PBEsol run on Cd2Hg4S5Te (P3) finished: computed band gap = 0.0 eV